## low-density amorphous InGaZnO4 (5.53 g/cm³), In atom (bonded to 6 O; 3.49 Å from the defect) at an O vacancy (charge 0; the missing O was bonded to 2 In and 1 Ga; nearest metals In at 1.5 Å, Ga at 1.7 Å, In at 2.5 Å, Zn at 3.2 Å and In at 3.5 Å)
r2SCAN results
remark: such values missed their lab check, which had only other elements; a learned potential made the glass; the sign means little, as η is near 1
QCC C_Q for In-115: -116 MHz
η (EFG): 1